| crystal | space group | method | remark | net magnetic moment [μB/atom] |
|---|---|---|---|---|
| NaErCdF<sub>6</sub> | P3 | r2SCAN | 4f moments left out | 0.00 |
| CeRh<sub>6</sub>Si<sub>4</sub> | P-6m2 | r2SCAN | the magnetic order is undecided | 0.00 |
| In<sub>2</sub>TiO<sub>5</sub> | C2/m | r2SCAN | - | 0.00 |
| RaAc2Pd2Pt | Cmcm | r²SCAN+rVV10 | - | 0.00 |
| HeTi4Al4 | I4/mmm | r2SCAN | - | 0.00 |
| ZrBH | R-3m | PBEsol | - | 0.00 |
| ErOsSi | P-62m | r2SCAN | 4f moments left out | 0.00 |
| MoAl<sub>6</sub> | Cmcm | r2SCAN | - | 0.00 |
| Ba<sub>4</sub>Ta<sub>2</sub>O<sub>9</sub> | P-6 | r2SCAN | - | 0.00 |
| IrB | P-6m2 | r²SCAN+rVV10 | - | 0.00 |
| Tl<sub>3</sub>SbO<sub>3</sub> | P-3 | r²SCAN+rVV10 | - | 0.00 |
| Rb<sub>2</sub>AgCl<sub>3</sub> | Pnma | r²SCAN+rVV10 | - | 0.00 |